{"compound": "a single Cu adatom on W(110) with Zr in a quarter of its top layer", "method": "GGA-PBEsol", "remark": "not checked against measurements; the added element's arrangement is assumed", "lowest hopping diffusion barrier [eV]": 0.772}
{"compound": "a single Zr adatom on Zr(0001)", "method": "r2SCAN+rVV10", "remark": "this method missed its lab check on barriers; the slab's magnetism may be an artefact", "lowest hopping diffusion barrier [eV]": 0.078}